Calculated properties

orthorhombic Li₂Al (Immm) / SevenNet-l3i5 (machine-learned potential) (remark: doubtful: it relaxed to a cell whose proportions differ from the given one's by over 8%) / mean atomic volume 15.6 Å³ per atom
Ti3Sn (Pm-3m), +1.6% biaxial strain in the (001) plane / SevenNet-0 (machine-learned potential) / mean atomic volume 18.2 Å³ per atom